Formula & System & Method & Remark & Quadrupole coupling C_Q of ¹⁷O [MHz] & Field-gradient asymmetry η \\
\hline
amorphous Ga-Zn mixed oxide with a molar Ga-to-Zn ratio of 5:1 & O atom (bonded to 3 Ga; to 4 Ga without the defect; 3.62 Å from the defect) at interstitial H (charge +1; as a hydroxyl; nearest metals Ga at 2.5 Å, Ga at 2.6 Å, Ga at 2.6 Å, Ga at 2.7 Å and Ga at 3.3 Å) & r²SCAN & such values missed their lab check; a learned potential made the glass; includes a lasting rearrangement of the glass & 4.13 & 0.76 \\
amorphous In-Zn oxide (In:Zn = 2:1) & O atom (bonded to 4 In; 3.82 Å from the defect) at an O vacancy (charge +2; the missing O was bonded to 3 In; nearest metals In at 2.3 Å, In at 2.3 Å, In at 2.4 Å, Zn at 3.1 Å and In at 3.6 Å) & r²SCAN & such values missed their lab check; a learned potential made the glass & 0.50 & 0.85 \\
a-InGaZnO (In:Ga:Zn = 2:3:1) & O atom (of a hydroxyl; neighbours Ga at 1.91 Å (which has 4 O), In at 2.25 Å (5 O), Zn at 2.45 Å (5 O); H at 0.982 Å; 0.98 Å from the defect) at interstitial H (charge +1; as a hydroxyl; nearest metals Ga at 2.5 Å, In at 2.7 Å, In at 2.9 Å, Zn at 3.1 Å and Ga at 3.1 Å) & LAK on r2SCAN geometries & such values missed their lab check; a learned potential made the glass & -5.53 & 0.72 \\
a-InGaZnO4 model prepared by cooling at 3 K/ps & O atom (neighbours Zn at 1.92 Å (which has 4 O), In at 2.07 Å (4 O), In at 2.12 Å (6 O), Zn at 2.16 Å (3 O); 2.67 Å from the defect) at an O vacancy with one H 2.2 Å away (charge -1; as H on metal; the missing O was bonded to 1 In, 1 Ga and 2 Zn; the metals nearest to the vacant site are Ga at 1.7 Å, Zn at 1.8 Å, Zn at 2.3 Å, In at 2.4 Å and Zn at 2.9 Å) & HSE06 on r2SCAN geometries & such values missed their lab check; a learned potential made the glass; metals trap two of the electrons, and in HSE06 such forms are almost never as stable as charge +1 & -2.95 & 0.67 \\